We ran PBEsol on HSE06 bands + spin-orbit coupling on rutile GeO2 [P4_2/mnm] (+2% [001] uniaxial strain) and found that its electron mobility (directional average, 300 K) is 485.4 cm²/(V s), its electron mobility μe in the loading direction at T = 300 K is 602.4 cm²/(V s) and its mean electron mobility transverse to the applied stress at 300 K is 426.9 cm²/(V s).
When RbAlSbH [R3m] is calculated with PBEsol on HSE06 bands + spin-orbit coupling, the electron mobility (directional average, 300 K) is 35.90 cm²/(V s), the in-plane (basal) electron mobility at 300 K is 51.57 cm²/(V s), the c-axis electron mobility μn (300 K) is 4.541 cm²/(V s), the orientation-averaged mobility of holes at 300 K is 86.99 cm²/(V s), the hole mobility perpendicular to the c axis at 300 K is 130.4 cm²/(V s) and the 300 K hole mobility along the crystallographic c axis is 0.179 cm²/(V s).
When BaMg2Sb2 [P-3m1] is calculated with PBEsol on HSE06 bands + spin-orbit coupling, the electron mobility (directional average, 300 K) is 95.84 cm²/(V s), the in-plane (basal) electron mobility at 300 K is 126.2 cm²/(V s), the c-axis electron mobility μn (300 K) is 35.09 cm²/(V s), the orientation-averaged mobility of holes at 300 K is 147.2 cm²/(V s), the hole mobility perpendicular to the c axis at 300 K is 167.2 cm²/(V s) and the 300 K hole mobility along the crystallographic c axis is 107.0 cm²/(V s).
We ran PBEsol on HSE06 bands + spin-orbit coupling on ZrSSe [P3m1] (+1% isotropic strain within the (0001) plane) and found that its electron mobility (directional average, 300 K) is 24.06 cm²/(V s), its mean electron mobility in the plane of strain at 300 K is 30.50 cm²/(V s), its mobility of electrons along the normal to the strained plane at T = 300 K is 11.17 cm²/(V s), its orientation-averaged mobility of holes at 300 K is 37.14 cm²/(V s), its mean mobility of holes parallel to the strained plane at 300 K is 28.61 cm²/(V s) and its p-type carrier mobility at 300 K, perpendicular to the plane of applied strain is 54.21 cm²/(V s).
When AlBN2 [P-4m2] (-1.5% uniaxial strain along [100]) is calculated with PBEsol on HSE06 bands + spin-orbit coupling, the electron mobility (directional average, 300 K) is 456.0 cm²/(V s), the electron mobility μe in the loading direction at T = 300 K is 443.9 cm²/(V s), the mean electron mobility transverse to the applied stress at 300 K is 462.1 cm²/(V s), the orientation-averaged mobility of holes at 300 K is 41.11 cm²/(V s), the hole mobility along the stress direction at 300 K is 99.36 cm²/(V s) and the average hole mobility perpendicular to the stress at 300 K is 11.98 cm²/(V s).
When Ga4NP3 [P-4m2] is calculated with PBEsol on HSE06 bands + spin-orbit coupling, the electron mobility (directional average, 300 K) is 1437 cm²/(V s), the in-plane (basal) electron mobility at 300 K is 1318 cm²/(V s), the c-axis electron mobility μn (300 K) is 1675 cm²/(V s), the orientation-averaged mobility of holes at 300 K is 204.0 cm²/(V s), the hole mobility perpendicular to the c axis at 300 K is 228.6 cm²/(V s) and the 300 K hole mobility along the crystallographic c axis is 154.6 cm²/(V s).
We ran PBEsol on HSE06 bands + spin-orbit coupling on MgZnO2 [R-3m] (-0.8% [0001] uniaxial strain) and found that its electron mobility (directional average, 300 K) is 221.5 cm²/(V s), its electron mobility μe in the loading direction at T = 300 K is 217.8 cm²/(V s) and its mean electron mobility transverse to the applied stress at 300 K is 223.3 cm²/(V s).
When Sc3GaN4 [I4/mmm] is calculated with PBEsol on HSE06 bands + spin-orbit coupling, the electron mobility (directional average, 300 K) is 241.4 cm²/(V s), the in-plane (basal) electron mobility at 300 K is 320.1 cm²/(V s), the c-axis electron mobility μn (300 K) is 84.03 cm²/(V s), the orientation-averaged mobility of holes at 300 K is 130.0 cm²/(V s), the hole mobility perpendicular to the c axis at 300 K is 141.8 cm²/(V s) and the 300 K hole mobility along the crystallographic c axis is 106.3 cm²/(V s).
We ran PBEsol on HSE06 bands + spin-orbit coupling on wurtzite ZnO (applied [0001]–[1-100] shear of +4.5%) and found that its electron mobility (directional average, 300 K) is 336.4 cm²/(V s). In experiments on unstrained ZnO (wurtzite, P63mc), the electron mobility is 200 cm²/(V s) (bulk).
When RbLiCdSe2 [I-4m2] is calculated with PBEsol on HSE06 bands + spin-orbit coupling, the electron mobility (directional average, 300 K) is 125.8 cm²/(V s), the in-plane (basal) electron mobility at 300 K is 129.0 cm²/(V s) and the c-axis electron mobility μn (300 K) is 119.4 cm²/(V s).
When AlB3N4 [Cm] (+0.8% [100] uniaxial strain) is calculated with PBEsol on HSE06 bands + spin-orbit coupling (remark: doubtful), the electron mobility (directional average, 300 K) is 54.76 cm²/(V s) and the mean electron mobility transverse to the applied stress at 300 K is 50.40 cm²/(V s).
When SrBe2P2 [P-3m1] is calculated with PBEsol on HSE06 bands + spin-orbit coupling, the electron mobility (directional average, 300 K) is 68.38 cm²/(V s), the in-plane (basal) electron mobility at 300 K is 98.86 cm²/(V s), the c-axis electron mobility μn (300 K) is 7.421 cm²/(V s), the orientation-averaged mobility of holes at 300 K is 170.3 cm²/(V s), the hole mobility perpendicular to the c axis at 300 K is 201.4 cm²/(V s) and the 300 K hole mobility along the crystallographic c axis is 108.1 cm²/(V s).